Mo<sub>2</sub>WSTe<sub>3</sub>Se<sub>2</sub> (No. 8) (+3% biaxial strain in the (001) plane) was studied in BEEF-vdW, where its strain energy E<sub>s</sub> equals 20.46 meV per atom and its mean in-plane normal stress in the tension-positive convention equals 4.318 GPa.

Within HSE06 hybrid DFT, ordered Rb<sub>0.5</sub>Li<sub>0.5</sub>GaS<sub>2</sub> (No. 82) (+2% biaxial strain in the (100) plane) is found to have a cell volume per atom of 24.6 Å³/atom.